compound & space group & functional & result \\
\hline
(331)-oriented Cs2SbBr6 surface & Fm-3m & r2SCAN & E_vac − EF 5.60 eV \\
(112)-oriented Sc3RuC4 surface & Immm & r2SCAN & surface formation energy 1.69 J m⁻² \\